Computed values

LAK on r²SCAN geometries gives an O atom (bonded to 1 In, 1 Ga and 2 Zn; 2.93 Å from the defect) at interstitial H (charge -1; as H on metal; nearest metals Zn at 1.7 Å, In at 1.8 Å, In at 2.8 Å, Ga at 3.3 Å and Zn at 3.5 Å) in amorphous InGaZnO4 (cooled at 3 K/ps) (remark: such values missed their lab check; a learned potential made the glass; usually not the lowest form at this charge) a ¹⁷O quadrupole coupling constant (C_Q) of -2.50 MHz.